Calculated properties

| Formula | Space group | Case | experiment | Functional | Remark | Surface energy per unit area [J m⁻²] |
|---|---|---|---|---|---|---|
| Al3CuLa | I4mm | (1 0 0) slab, 10.6 Å thick film | - | PET-MAD-S 1.6 (machine-learned potential) | - | 1.32 |
| marcasite-type FeP2 | Pnnm | (010) surface, 8.5 Å film | - | PET-OMat-S (machine-learned potential) | - | 1.66 |
| TiSi | Cmmm | (010) surface, 8.4 Å film | - | DFT (LDA) | doubtful: it includes the strain energy of another functional's geometry | 1.48 |
| Cu3InO2 | R-3m | (0001) slab, 13.1 Å thick film | - | DFT-PBEsol | - | 0.12 |
| stishovite (silicon dioxide) | - | (0 0 1) slab, 8.1 Å thick film | SiO2 (amorphous, fused silica): mean surface energy = 0.3 J/m² (approximate, solid-vapour) | DFT-PBE | doubtful: it includes the strain energy of another functional's geometry | 2.37 |
| CdSnO3 (cadmium metastannate) | C2/m | (1 0 0) slab, 5.8 Å thick film | - | MACE-MPA-0+D3(BJ) (machine-learned potential) | - | 0.82 |
| orthorhombic calcium difluoride | - | (0 0 1) slab, 7.0 Å thick film | CaF2 (phase not stated): surface energy = 0.45 J/m² (78 K) | DFT-PBE | doubtful: it includes the strain energy of another functional's geometry | 0.42 |
| alpha-cristobalite-like CO2 | P41212 | (001) surface, 9.9 Å film | - | DFT-PBE | - | -0.73 |
| Hg2ZnSTe2 | Imm2 | (010) surface, 6.6 Å film | - | SevenNet-0 (machine-learned potential) | - | 0.15 |
| GaAlNP | P3m1 | (11-20) surface, 10.6 Å film | - | DFT (LDA) | doubtful: it includes the strain energy of another functional's geometry | 0.49 |
| AsPTa | C2/m | (1 0 0) slab, 15.9 Å thick film | - | DFT-PBEsol | - | 1.83 |
| θ-Al2Cu | I4/mcm | (100) surface, 9.0 Å film | - | PET-OMAD-S (machine-learned potential) | - | 1.47 |
| C2HfTi | P4/mmm | (1 1 0) slab, 6.7 Å thick film | - | DFT-PBE | doubtful: it includes the strain energy of another functional's geometry | 1.67 |
| B27-titanium monoboride | - | (0 0 1) slab, 6.8 Å thick film | - | PET-OMAD-S (machine-learned potential) | - | 3.11 |
| MoAs2 (molybdenum diarsenide) | C2/m | (1 0 0) slab, 7.9 Å thick film | - | DFT-PBEsol | - | 1.37 |
| Ga2PAs | Pmn21 | (100) surface, 5.9 Å film | - | DFT-PBE | - | 0.59 |